{"compound": "hafnium zirconium selenide (HfZr₃Se₈)", "space_group": "R3̄m, #166", "method": "r2SCAN+rVV10", "electron mass (in the ab plane) [m_e]": 0.42, "electron mass (along c) [m_e]": 0.88}
{"compound": "Co2FeO4", "space_group": "Imma", "method": "r2SCAN+U", "electron mass (along b) [m_e]": 1.6, "electron mass (along a) [m_e]": 4.3, "electron mass (along c) [m_e]": 4.8}
{"compound": "BaCu₈Mg₂V₆O₂₆", "space_group": "Pm, #6", "method": "DFT-r2SCAN", "electron mass (along a) [m_e]": 11, "electron mass (along b) [m_e]": 24}
{"compound": "strontium selenide (SrSe₂)", "space_group": "Pnma, #62", "method": "r2SCAN+rVV10", "electron mass (along b) [m_e]": 0.24, "electron mass (along a) [m_e]": 0.49, "electron mass (along c) [m_e]": 2.0}
{"compound": "sanguite (KCuCl₃)", "method": "r2SCAN+rVV10", "electron mass (at 8° from the normal to the ab plane) [m_e]": 2.5, "electron mass (along b) [m_e]": 37}
{"compound": "Cs3HgBr5", "space_group": "Pnma", "method": "r2SCAN+rVV10", "electron mass (along b) [m_e]": 0.50, "electron mass (along a) [m_e]": 0.78, "electron mass (along c) [m_e]": 0.85}
{"compound": "C₈H₇N₉O₈", "space_group": "P1̄, #2", "method": "r2SCAN+rVV10", "electron mass (at 6° from a) [m_e]": 7.2, "electron mass (at 20° from the normal to the ac plane) [m_e]": 15, "electron mass (at 16° from [01−1]) [m_e]": 29}
{"compound": "manganese gallium chloride (MnGa₂Cl₈)", "space_group": "Pc, #7", "method": "r2SCAN+U+rVV10", "electron mass (normal to the bc plane) [m_e]": 0.71, "electron mass (along c) [m_e]": 2.2, "electron mass (along b) [m_e]": 3.0}